## clean Mo(110) surface, O atom (bonded to H and C, and to Mo of the surface) of intact adsorbed EtCOOH, adsorption density 0.89 nm⁻²
PBEsol ΔSCF on r2SCAN+rVV10 geometries results
remark: not checked against measurements
core-level O 1s binding-energy shift (relative to O bonded to H and C in gaseous EtCOOH, after adding the adsorbate-free surface's work function): -1.75 eV

## rutile SnO2 [P42/mnm], Ni on Sn's site, charge 0, atom: O with 1 Ni at 1.93 Å and 2 Sn at 2.08 to 2.09 Å, 1.9 Å from the defect
r2SCAN ΔSCF results
remark: such values missed their lab check
ΔBE(O 1s) vs. defect-free bulk: -0.34 eV
O 1s initial-state CLS vs. defect-free bulk: 0.22 eV
final-state term of the O 1s CLS (referenced to the defect-free bulk): -0.56 eV

## amorphous HfO2 between Ru(0001) electrodes, O atom (bonded to 2 Hf at 2.00 to 2.03 Å and 1 Ru at 2.32 Å; 2.4 Å into the amorphous HfO2 from the electrode's outer plane) in a stack
LAK ΔSCF on r2SCAN geometries results
remark: atoms' shifts narrowly missed their lab check; one small model of the interface; the stack has a lower, rebuilt form; the shift's zero is unsure by a few tenths of an eV
core-level shift (CLS) of O 1s from its mean binding energy in amorphous HfO₂ between 3 and 5.5 Å from the metal: -0.17 eV

## amorphous SiO₂ layer between (0001)-oriented ruthenium electrodes with an additional 1.1 oxygen atoms per square nanometre, O atom (bonded to 2 Si at 1.61 to 1.62 Å with an angle of 146°; 2.5 Å from the defect's centre; 3.5 Å into the amorphous SiO2 from the electrode's outer plane) at F on O's site (2.4 Å into the amorphous SiO2 from the electrode's outer plane) in a stack
r2SCAN ΔSCF results
remark: atoms' shifts narrowly missed their lab check; one small model of the interface
change in the same atom's O 1s binding energy on introducing the defect: 0.67 eV